Calculations on the (11-20) surface of Y2ScAlN4 (space group R3m) (8.2 Å film) with PET-OMAD-S (machine-learned potential) yield an E_surf of 2.14 J m⁻².